DFT results

According to r²SCAN on HSE06 geometries, Mg on Zr's site next to Ta on Zr's site in monoclinic ZrO2 (P21/c) (charge -2, spin 1/2, about C1 symmetry, nucleus: Zr with 7 O at 2.06 to 2.28 Å, 3.45 Å from the atom with the most spin) (remark: not checked against measurements) has a ⁹¹Zr quadrupole coupling constant CQ of -22.9 MHz.

According to DD-PBE0 on HSE06 geometries, Al on Hf's site next to Ti on Hf's site in HfZrO4 (Pc) (polar orthorhombic phase, Hf and Zr in alternate (001) planes, charge -2, spin 1/2, about C1 symmetry, nucleus: Zr with 7 O at 2.05 to 2.24 Å, 3.39 Å from the atom with the most spin) (remark: not checked against measurements) has a ⁹¹Zr quadrupole coupling constant CQ of 15.7 MHz.